DFT results

* Sc3BiAsO (P21/m): r2SCAN states at the Fermi level per eV per atom of its element (Sc 3d) 0.72, states at the Fermi level per eV per atom of its element (Bi 6s) 0.004, states at the Fermi level per eV per atom of its element (Bi 6p) 0.078, states at the Fermi level per eV per atom of its element (As 4s) 0.006, states at the Fermi level per eV per atom of its element (As 4p) 0.036, states at the Fermi level per eV per atom of its element (O 2p) 0.035
* RaLaCl4 (C2/c): r2SCAN+rVV10 nearest neighbours (La–Cl) 2.99 Å, nearest neighbours (Ra–Cl) 3.21 Å
* Al2SiO (I-42d): r2SCAN reflectance (450 nm) 49 %, reflectance (550 nm) 48 %, reflectance (633 nm) 48 %, reflectance (650 nm) 47 %
* CsLiPuS3 (P21/m): r2SCAN+rVV10 hole mass (along b) 0.44 m_e, hole mass (at 2° from [101]) 6.6 m_e
* HfPdZnAl (F-43m): r2SCAN states at the Fermi level per eV per atom of its element (Hf 5d) 0.54, states at the Fermi level per eV per atom of its element (Pd 4d) 0.16, states at the Fermi level per eV per atom of its element (Zn 3d) 0.009, states at the Fermi level per eV per atom of its element (Al 3p) 0.20
* CoRu2O6 (Cmmm): r2SCAN+U electrons per atom (filled shells, Co 3d) 7.0, band centre from the Fermi level (filled shells, Co 3d) -4.31 eV, electrons per atom (filled shells, Ru 4d) 5.7, band centre from the Fermi level (filled shells, Ru 4d) -4.24 eV, electrons per atom (filled shells, O 2p) 4.9, band centre from the Fermi level (filled shells, O 2p) -4.26 eV
* ZnSnF6 (R-3): r2SCAN electrons per atom (filled shells, F 2p) 5.7, band centre from the valence band top (filled shells, F 2p) -2.12 eV
* ordered Cs0.375Rb0.125K0.5Br (R-3m): r2SCAN+rVV10 electrons per atom (filled shells, Br 4p) 5.8, band centre from the valence band top (filled shells, Br 4p) -0.42 eV
* Ti8WGa2 (C2/m): r2SCAN nearest neighbours (Ti–Ga) 2.68 Å, nearest neighbours (Ti–Ti) 2.70 Å, nearest neighbours (Ti–W) 2.72 Å
* Sc4PS2 (Cmcm): r2SCAN electrons per atom (filled shells, Sc 3d) 2.0, band centre from the Fermi level (filled shells, Sc 3d) -2.55 eV, electrons per atom (filled shells, P 3p) 4.1, band centre from the Fermi level (filled shells, P 3p) -3.56 eV, electrons per atom (filled shells, S 3p) 4.7, band centre from the Fermi level (filled shells, S 3p) -5.58 eV
* SrCu4AsP2 (P4/mmm): r2SCAN elastic constant (C11) 181 GPa, elastic constant (C12) 43.9 GPa, elastic constant (C13) 77.1 GPa, elastic constant (C33) 132 GPa, elastic constant (C44) 53.9 GPa, elastic constant (C66) 30.9 GPa
* CaPdCl6 (P-31c): r2SCAN+rVV10 field gradient Vzz (Ca) 1.69 ×10²¹ V/m², field gradient's asymmetry (Ca) 0.00, quadrupole coupling size (Ca) 1.67 MHz, highest NQR line (Ca) 0.358 MHz, field gradient Vzz (Cl) 26.9 ×10²¹ V/m², field gradient's asymmetry (Cl) 0.18
* Cu3In3Ta2S8 (C2): r2SCAN shifted to the HSE06 gap refractive index at long wavelengths 2.57, electronic permittivity 6.59, refractive index at 589 nm 2.82, birefringence at long wavelengths 0.093, birefringence at 589 nm 0.114, Abbe number 6.9
* Ag5TeO4 (C2/m): r2SCAN reflectance (450 nm) 21 %, reflectance (550 nm) 25 %, reflectance (633 nm) 39 %, reflectance (650 nm) 42 %
* Ag3NbI2F6 (C2/m): r2SCAN energy above hull 3 meV/atom, cohesive energy 3.91 eV/atom, density 5.14 g/cm³, formation energy with spin-orbit coupling -2.002 eV/atom
* CaMg6ZnO8 (P4/mmm): r2SCAN shifted to the HSE06 gap refractive index at 589 nm (across c) 1.79, refractive index at 589 nm (along c) 1.78
* ordered CsMg0.5Zn1.5F6 (R-3m): r2SCAN resistivity times mean free path along worst axis 121 ×10⁻¹⁶ Ω m², spin polarisation of current -100 %
* LaBi2O4Te (P4/mmm): r2SCAN mean interband ε2 from 800 to 2500 nm 1.7
* YO (R-3m): r2SCAN resistivity times mean free path along worst axis 305 ×10⁻¹⁶ Ω m²
* SrFeGa3 (Pm-3m): r2SCAN elastic constant (C11) 183 GPa, elastic constant (C12) 8.0 GPa, elastic constant (C44) 17.2 GPa
* LaTiTeO6 (P312): r2SCAN quadrupole coupling size (O) 5.10 MHz, highest NQR line (O) 1.51 MHz
* MnNi2Pt9 (P4/mmm): r2SCAN site moments (Mn) 4.05 μB, site moments (Ni) 1.02 μB
* Sc5CO5 (C2/m): r2SCAN (remark: metallic, and in good metals electrons carry most of the heat) electronic thermal conductivity by Wiedemann Franz at 300 K 30 W/(m K), bulk over shear modulus 1.46, longitudinal sound speed 9.02 km/s, transverse sound speed 5.39 km/s, mean sound speed 5.97 km/s, Debye temperature 777 K, minimum lattice thermal conductivity 2.1 W/(m K)
* YCu2As2O4Te2 (C2/m): r2SCAN energy of formation -1.38 eV per atom
* NaBaAsO4 (P3m1): r2SCAN distance to the next valence band 0.29 eV
* RbTaB2O6 (Pmn21): r2SCAN density 4.56 g/cm³
* Li2Cr(PO4)2 (Cc): r2SCAN+U electron mass (along b) 1.2 m_e
* Sc2Zn2Al (Immm): r2SCAN nearest neighbours (Zn–Zn) 2.43 Å, nearest neighbours (Zn–Al) 2.52 Å, nearest neighbours (Sc–Zn) 2.90 Å
* CaMg7Si8O24 (P1): r2SCAN hole mass (at 3° from a) 3.9 m_e, hole mass (at 3° from b) 36 m_e
* Li8CdGa2 (R-3m): r2SCAN states at the Fermi level 0.34 per eV per atom
* K2CaI4 (Pbam): r2SCAN+rVV10 electrons per atom (filled shells, K 3p) 6.0, band centre from the valence band top (filled shells, K 3p) -12.58 eV, electrons per atom (filled shells, I 5p) 5.7, band centre from the valence band top (filled shells, I 5p) -1.02 eV
* Sr2Au4Ga3Ge (P-4m2): r2SCAN electrons per atom (filled shells, Au 5d) 9.6, band centre from the Fermi level (filled shells, Au 5d) -5.14 eV, electrons per atom (filled shells, Ga 4s) 1.5, band centre from the Fermi level (filled shells, Ga 4s) -6.36 eV, electrons per atom (filled shells, Ga 4p) 2.5, band centre from the Fermi level (filled shells, Ga 4p) -3.07 eV